First-principles data

When Cs2Mg3S4 (Ibam) is calculated with r2SCAN+rVV10, the magnetic moment is 0.00 μB/atom.

We ran r2SCAN meta-GGA on K<sub>4</sub>Sc<sub>14</sub>Se<sub>21</sub> (C2/m, #12) and found that its volume is 25.8 Å³/atom.

We ran r2SCAN meta-GGA on BaMgTaN<sub>3</sub> (Cmcm, #63) and found that its theoretical band gap is 1.97 eV.

We ran r2SCAN meta-GGA on neutral v<sub>N</sub> in Li<sub>18</sub>CaMg<sub>2</sub>Hf<sub>6</sub>Zr<sub>6</sub>N<sub>24</sub> (P-3m1, #164) (N-rich conditions) and found that its formation energy is 4.09 eV.

When the (201) face of V<sub>8</sub>GaC<sub>4</sub> (C2/m, #12) is calculated with r2SCAN+rVV10, the surface energy is 2.98 J/m2.

When cesium auride (CsAu) (Fm-3m, #225) is calculated with r2SCAN+rVV10, the density is 6.02 g/cm³, the energy above competing phases is 99 meV/atom and the cohesive energy is 2.50 eV/atom. In the lab, CsAu (CsCl type, Pm-3m) shows a density of 7.065 g/cm³.

We ran r2SCAN+rVV10 on NiNbF8 (P-1) and found that its formation energy is -2.79 eV/atom.

When the (10-12) surface of V4AlC3 MAX phase (P63/mmc) is calculated with r2SCAN meta-GGA, the surface energy is 2.37 J/m2.

When Ba<sub>8</sub>Ni<sub>3</sub>Ta<sub>4</sub>O<sub>24</sub> (R-3m, #166) is calculated with r2SCAN+U, the bulk modulus is 105 GPa.

We ran r2SCAN meta-GGA on MoOsBe (Ima2, #46) and found that its bulk modulus is 295 GPa.

When the (121) surface of Pt4Al (I4/m) is calculated with r2SCAN meta-GGA, the work function is 5.41 eV.

When Ba<sub>8</sub>ScHf<sub>3</sub>Ta<sub>4</sub>O<sub>24</sub> (Pm-3m, #221) (compare: mixture) is calculated with PBEsol against the same mixture relaxed again, the energy in PBEsol above the mixture of its competing phases is 7 meV per atom.

When Ta<sub>2</sub>CSe<sub>2</sub> (P-3m1, #164) is calculated with r2SCAN meta-GGA, the formation energy is -0.90 eV/atom.

When yttrium indium oxide (YInO<sub>3</sub>) (R-3, #148) is calculated with HSE06+D3, the magnetic moment is 0.00 μB/atom.

When orthorhombic barium metasilicate is calculated with r2SCAN+rVV10, the density is 4.49 g/cm³, the energy above competing phases is 7 meV/atom and the cohesive energy is 6.39 eV/atom. In experiments on it, the density is 4.4 g/cm³.

When Sr<sub>2</sub>PtO<sub>4</sub> (Pbam, #55) is calculated with r2SCAN meta-GGA, the formation energy is -2.06 eV/atom.

We ran r2SCAN meta-GGA on PdTiF<sub>6</sub> (R-3, #148) and found that its largest atomic moment is 1.45 μB, its magnetisation is 0.00 T and its lead of parallel spins over the best other order is -9 meV per magnetic atom.

When Ga<sub>8</sub>As<sub>7</sub>P (F-43m, #216) is calculated with r2SCAN meta-GGA, the binding energy of a hydrogen-like donor is 5.0 meV, the orbital radius of a hydrogen-like donor is 108.2 Å and the static permittivity that screens a point charge is 13.2.

When TaW2Au (P4/nmm) is calculated with r2SCAN meta-GGA, the density is 18.61 g/cm³, the cohesive energy is 6.86 eV/atom and the states at Fermi level is 0.647 per eV per atom.

When the (111) face of calcium orthostannate (Ca<sub>2</sub>SnO<sub>4</sub>) (Pbam, #55) is calculated with r2SCAN meta-GGA, the adsorption energy of H on an anion is -0.11 eV.

We ran r2SCAN+rVV10 on the (100) surface of GeSi7 (I-42m) and found that its surface energy is 1.59 J/m2.

We ran r2SCAN meta-GGA on the (001) face of CaScHf<sub>2</sub>ON<sub>3</sub> (P4/nmm, #129) and found that its work function is 3.10 eV.

When CaMn<sub>3</sub>GaAl<sub>7</sub>Te<sub>16</sub> (P1, #1) is calculated with r2SCAN meta-GGA, the bulk modulus is 30 GPa.

We ran r2SCAN meta-GGA on the (30-32) face of MnPdGe (P-62m, #189) and found that its surface energy is 1.09 J/m2.